Calculated properties

According to HSE06 on r²SCAN geometries, an O atom (bonded to 2 In and 2 Zn at 2.02 to 2.19 Å) in a-InGaZnO4 model prepared by cooling at 3 K/ps (quenched structure 2, no defects) (remark: such values missed their lab check; a learned potential made the glass) has a C_Q(¹⁷O) of -3.09 MHz.